Calculated properties

Q: What does hybrid DFT (HSE06) give for I₄PbSn in R-3m ((0001)-plane biaxial strain: +1%)?
A: The calculated lowest direct band-gap energy E_dir is 2.526 eV.